compound, system, theory, remark, result
the reaction Mo(CH2CHCH2)(Cp)* → Mo(Cp)* + CH2CHCH2* on Mo(111), -, harmonic transition-state theory on r2SCAN+rVV10//rev-vdW-DF2, "the same calculation in rev-vdW-DF2 missed its lab check on barriers; an adsorbate's ring lies on the surface, and has nearly left its metal; the barrier may be too low, as DFT didn't follow the whole path", base-10 logarithm of the forward reaction rate constant in s⁻¹ at 200 °C 10.8; base-10 logarithm of the forward reaction rate constant in s⁻¹ at 300 °C 11.1; base-10 logarithm of the forward reaction rate constant in s⁻¹ at 400 °C 11.4
reaction Rh(EtCp)(chd)* → Rh(cyclo[C(CHCH3)CHCHCHCH])(chd)* + H* on Rh(211), "chd: 1,3-cyclohexadiene", harmonic transition-state theory on RPBE//rev-vdW-DF2, "an adsorbate's ring lies on the surface, and has nearly left its metal", "base-10 logarithm of the forward reaction rate constant in s⁻¹ at 200 °C 5.2; base-10 logarithm of the forward reaction rate constant in s⁻¹ at 300 °C 6.6; base-10 logarithm of the forward reaction rate constant in s⁻¹ at 400 °C 7.6; log10(k_rev/s⁻¹) at 300 °C, per site at unit coverages -4.6"
the reaction Ir(CH2CHCHCH2)(Cp)* → Ir(CH2CHCHCH)(Cp)* + H* on Ir(100), -, harmonic transition-state theory on r2SCAN+rVV10//rev-vdW-DF2, the same calculation in rev-vdW-DF2 missed its lab check on barriers, "base-10 logarithm of the forward reaction rate constant in s⁻¹ at 200 °C -2.6; base-10 logarithm of the forward reaction rate constant in s⁻¹ at 300 °C 0.2; base-10 logarithm of the forward reaction rate constant in s⁻¹ at 400 °C 2.1; log10(k_rev/s⁻¹) at 300 °C, per site at unit coverages -35.8; log10 of the probability of reaction per surface impingement from the gas at 300 °C -0.6"
the reaction RuO(CH2CHCHCH2)* → RuO* + CH2CHCHCH2* on Ru(10-15), -, harmonic transition-state theory on r2SCAN+rVV10//rev-vdW-DF2, the same calculation in rev-vdW-DF2 missed its lab check on barriers; a bond is so stretched that an adsorbate may be little more than its pieces, base-10 logarithm of the forward reaction rate constant in s⁻¹ at 200 °C 9.2; base-10 logarithm of the forward reaction rate constant in s⁻¹ at 300 °C 9.8
the reaction Mo(CO)6* → Mo(CO)5* + CO* on Mo/Si-terminated tetragonal MoSi2(110), -, harmonic transition-state theory on rev-vdW-DF2, this method missed its lab check on barriers; DFT didn't follow the whole path; the saddle is mainly another motion than the bond's breaking, base-10 logarithm of the forward reaction rate constant in s⁻¹ at 200 °C 9.4; base-10 logarithm of the forward reaction rate constant in s⁻¹ at 300 °C 10.0; base-10 logarithm of the forward reaction rate constant in s⁻¹ at 400 °C 10.3; log10 of the probability of reaction per surface impingement from the gas at 300 °C 0.0